Calculated properties

amorphous InGaZnO4, Zn atom (neighbours O at 1.91, 1.96, 1.99 and 2.24 Å; nearest metal Ga at 2.90 Å), defect-free, quenched sample 2 by HSE06 ΔSCF on r2SCAN geometries (remark: not checked against measurements; a learned potential made the glass) → ΔBE(Zn 2p) relative to the Zn mean in the defect-free film -0.06 eV